Simulation summary

DFT-r2SCAN gives Co2Ta3Si (space group Fd-3m, no. 227) a charge-current spin polarization P_j (majority spin positive) of -13 %, a smallest principal plasma frequency of 1.77 eV, a largest principal value of the plasma frequency tensor of 1.77 eV, a ρ_0λ of 26.7 10⁻¹⁶ Ω m², a minimum ρλ over the transport axes of 26.7 10⁻¹⁶ Ω m² and a highest ρλ among the transport axes of 26.7 10⁻¹⁶ Ω m².

DFT-r2SCAN gives cobalt monoaluminide (CoAl) (space group P213, no. 198) a charge-current spin polarization P_j (majority spin positive) of 0.00 %, a smallest principal plasma frequency of 1.91 eV, a largest principal value of the plasma frequency tensor of 1.91 eV, a ρ_0λ of 25.4 10⁻¹⁶ Ω m², a minimum ρλ over the transport axes of 25.4 10⁻¹⁶ Ω m² and a highest ρλ among the transport axes of 25.4 10⁻¹⁶ Ω m².

DFT-r2SCAN gives L10 PtCo a charge-current spin polarization P_j (majority spin positive) of 37 %, a smallest principal plasma frequency of 6.38 eV, a largest principal value of the plasma frequency tensor of 7.26 eV, a ρ_0λ of 7.3 10⁻¹⁶ Ω m², a minimum ρλ over the transport axes of 6.7 10⁻¹⁶ Ω m² and a highest ρλ among the transport axes of 9.1 10⁻¹⁶ Ω m².

DFT-r2SCAN gives ordered HfGa0.5Al0.5 (space group C2/m, no. 12) a charge-current spin polarization P_j (majority spin positive) of 0.00 %, a smallest principal plasma frequency of 2.19 eV, a largest principal value of the plasma frequency tensor of 3.86 eV, a ρ_0λ of 21.3 10⁻¹⁶ Ω m², a minimum ρλ over the transport axes of 13.7 10⁻¹⁶ Ω m² and a highest ρλ among the transport axes of 42.8 10⁻¹⁶ Ω m².

DFT-r2SCAN gives Ir3Ni2La (space group Cm, no. 8) a charge-current spin polarization P_j (majority spin positive) of 1 %, a smallest principal plasma frequency of 2.68 eV, a largest principal value of the plasma frequency tensor of 3.47 eV, a ρ_0λ of 14.4 10⁻¹⁶ Ω m², a minimum ρλ over the transport axes of 11.0 10⁻¹⁶ Ω m² and a highest ρλ among the transport axes of 18.7 10⁻¹⁶ Ω m².

DFT-r2SCAN predicts that Be2Mo (space group Fd-3m, no. 227) has a charge-current spin polarization P_j (majority spin positive) of 0.00 %, a smallest principal plasma frequency of 3.35 eV, a largest principal value of the plasma frequency tensor of 3.35 eV, a ρ_0λ of 25.3 10⁻¹⁶ Ω m², a minimum ρλ over the transport axes of 25.3 10⁻¹⁶ Ω m² and a highest ρλ among the transport axes of 25.3 10⁻¹⁶ Ω m².

DFT-r2SCAN predicts that Ru2LaSi2 (space group I4/mmm, no. 139) has a charge-current spin polarization P_j (majority spin positive) of 0.00 %, a smallest principal plasma frequency of 3.37 eV, a largest principal value of the plasma frequency tensor of 5.50 eV, a ρ_0λ of 16.8 10⁻¹⁶ Ω m², a minimum ρλ over the transport axes of 10.2 10⁻¹⁶ Ω m² and a highest ρλ among the transport axes of 24.6 10⁻¹⁶ Ω m².

DFT-r2SCAN gives AlFeZr (space group Imma, no. 74) a charge-current spin polarization P_j (majority spin positive) of 8 %, a smallest principal plasma frequency of 2.77 eV, a largest principal value of the plasma frequency tensor of 4.06 eV, a ρ_0λ of 15.5 10⁻¹⁶ Ω m², a minimum ρλ over the transport axes of 12.5 10⁻¹⁶ Ω m² and a highest ρλ among the transport axes of 24.6 10⁻¹⁶ Ω m².

DFT-r2SCAN gives Ir3Ru3V2 (space group P-6m2, no. 187) a charge-current spin polarization P_j (majority spin positive) of 0.00 %, a smallest principal plasma frequency of 3.66 eV, a largest principal value of the plasma frequency tensor of 4.50 eV, a ρ_0λ of 10.6 10⁻¹⁶ Ω m², a minimum ρλ over the transport axes of 8.4 10⁻¹⁶ Ω m² and a highest ρλ among the transport axes of 12.3 10⁻¹⁶ Ω m².

DFT-r2SCAN predicts that RhTa (space group P4/mmm, no. 123) has a charge-current spin polarization P_j (majority spin positive) of 0.00 %, a smallest principal plasma frequency of 7.42 eV, a largest principal value of the plasma frequency tensor of 7.60 eV, a ρ_0λ of 6.3 10⁻¹⁶ Ω m², a minimum ρλ over the transport axes of 6.2 10⁻¹⁶ Ω m² and a highest ρλ among the transport axes of 6.3 10⁻¹⁶ Ω m².

DFT-r2SCAN predicts that CsCl-type ruthenium monosilicide has a charge-current spin polarization P_j (majority spin positive) of 0.00 %, a smallest principal plasma frequency of 5.69 eV, a largest principal value of the plasma frequency tensor of 5.69 eV, a ρ_0λ of 18.1 10⁻¹⁶ Ω m², a minimum ρλ over the transport axes of 18.1 10⁻¹⁶ Ω m² and a highest ρλ among the transport axes of 18.1 10⁻¹⁶ Ω m².

DFT-r2SCAN gives L12 hafnium trialuminide (space group Pm-3m, no. 221) a charge-current spin polarization P_j (majority spin positive) of 0.00 %, a smallest principal plasma frequency of 7.38 eV, a largest principal value of the plasma frequency tensor of 7.38 eV, a ρ_0λ of 9.0 10⁻¹⁶ Ω m², a minimum ρλ over the transport axes of 9.0 10⁻¹⁶ Ω m² and a highest ρλ among the transport axes of 9.0 10⁻¹⁶ Ω m².

DFT-r2SCAN predicts that AuBe5-type Ni5Zr (space group F-43m, no. 216) has a charge-current spin polarization P_j (majority spin positive) of 17 %, a smallest principal plasma frequency of 2.67 eV, a largest principal value of the plasma frequency tensor of 2.67 eV, a ρ_0λ of 18.6 10⁻¹⁶ Ω m², a minimum ρλ over the transport axes of 18.6 10⁻¹⁶ Ω m² and a highest ρλ among the transport axes of 18.6 10⁻¹⁶ Ω m².

DFT-r2SCAN gives NiTh (space group Cmcm, no. 63) a charge-current spin polarization P_j (majority spin positive) of -9 %, a smallest principal plasma frequency of 3.89 eV, a largest principal value of the plasma frequency tensor of 4.63 eV, a ρ_0λ of 14.4 10⁻¹⁶ Ω m², a minimum ρλ over the transport axes of 11.9 10⁻¹⁶ Ω m² and a highest ρλ among the transport axes of 17.0 10⁻¹⁶ Ω m².

DFT-r2SCAN gives Ta2FeAl3 (space group P63/mmc) a charge-current spin polarization P_j (majority spin positive) of 0.00 %, a smallest principal plasma frequency of 2.57 eV, a largest principal value of the plasma frequency tensor of 2.67 eV, a ρ_0λ of 25.7 10⁻¹⁶ Ω m², a minimum ρλ over the transport axes of 24.8 10⁻¹⁶ Ω m² and a highest ρλ among the transport axes of 26.2 10⁻¹⁶ Ω m².

DFT-r2SCAN predicts that Zr4Si5Se (space group Cmcm, no. 63) has a charge-current spin polarization P_j (majority spin positive) of 0.00 %.

DFT-r2SCAN predicts that Co2ScSi2 (space group I4/mmm, no. 139) has a charge-current spin polarization P_j (majority spin positive) of 0.00 %, a smallest principal plasma frequency of 3.54 eV, a largest principal value of the plasma frequency tensor of 5.12 eV, a ρ_0λ of 14.4 10⁻¹⁶ Ω m², a minimum ρλ over the transport axes of 10.4 10⁻¹⁶ Ω m² and a highest ρλ among the transport axes of 17.8 10⁻¹⁶ Ω m².

DFT-r2SCAN predicts that Ni7Si (space group P4332) has a charge-current spin polarization P_j (majority spin positive) of 73 %, a smallest principal plasma frequency of 3.76 eV, a largest principal value of the plasma frequency tensor of 3.76 eV, a ρ_0λ of 11.6 10⁻¹⁶ Ω m², a minimum ρλ over the transport axes of 11.6 10⁻¹⁶ Ω m² and a highest ρλ among the transport axes of 11.6 10⁻¹⁶ Ω m².

DFT-r2SCAN gives Al7Ag5Ca (space group Imm2, no. 44) a charge-current spin polarization P_j (majority spin positive) of 0.00 %, a smallest principal plasma frequency of 4.49 eV, a largest principal value of the plasma frequency tensor of 5.16 eV, a ρ_0λ of 18.3 10⁻¹⁶ Ω m², a minimum ρλ over the transport axes of 16.1 10⁻¹⁶ Ω m² and a highest ρλ among the transport axes of 20.9 10⁻¹⁶ Ω m².

DFT-r2SCAN predicts that B2 MnNi (space group Pm-3m) has a charge-current spin polarization P_j (majority spin positive) of 80 %, a smallest principal plasma frequency of 6.35 eV, a largest principal value of the plasma frequency tensor of 6.35 eV, a ρ_0λ of 9.9 10⁻¹⁶ Ω m², a minimum ρλ over the transport axes of 9.9 10⁻¹⁶ Ω m² and a highest ρλ among the transport axes of 9.9 10⁻¹⁶ Ω m².

DFT-r2SCAN gives Ru6V3Ta (space group P21/m, no. 11) a charge-current spin polarization P_j (majority spin positive) of 0.00 %, a smallest principal plasma frequency of 2.11 eV, a largest principal value of the plasma frequency tensor of 3.12 eV, a ρ_0λ of 22.7 10⁻¹⁶ Ω m², a minimum ρλ over the transport axes of 17.1 10⁻¹⁶ Ω m² and a highest ρλ among the transport axes of 33.0 10⁻¹⁶ Ω m².

DFT-r2SCAN gives Ir2ReMo (space group Pmm2, no. 25) a charge-current spin polarization P_j (majority spin positive) of 0.00 %, a smallest principal plasma frequency of 5.46 eV, a largest principal value of the plasma frequency tensor of 6.89 eV, a ρ_0λ of 8.9 10⁻¹⁶ Ω m², a minimum ρλ over the transport axes of 7.1 10⁻¹⁶ Ω m² and a highest ρλ among the transport axes of 12.7 10⁻¹⁶ Ω m².

DFT-r2SCAN gives Ni8Si (space group I4/mmm, no. 139) a charge-current spin polarization P_j (majority spin positive) of 36 %, a smallest principal plasma frequency of 5.36 eV, a largest principal value of the plasma frequency tensor of 5.58 eV, a ρ_0λ of 7.4 10⁻¹⁶ Ω m², a minimum ρλ over the transport axes of 6.8 10⁻¹⁶ Ω m² and a highest ρλ among the transport axes of 7.7 10⁻¹⁶ Ω m².